formula	symmetry	system	functional	formation energy with Fermi level in mid gap [eV]
Ba3Al(BO3)3	R-3, no. 148	Si_B, in the growth that favours it most	r2SCAN with HSE06 band edges	0.56